Calculated properties

- hexagonal SrAl2As2 in P63/mmc: r²SCAN n-type DOS effective mass 1.3 m_e, NC (300 K) 3.5e+19 cm^-3, energy offset of the second conduction band from the first 0.00 eV, hole mass 0.22 m_e, mdh* 0.29 m_e, effective DOS Nv (T = 300 K) 4e+18 cm^-3
- rhombohedral PdPtCu2 in R3m: r²SCAN formation energy from the elements -0.1 eV atom⁻¹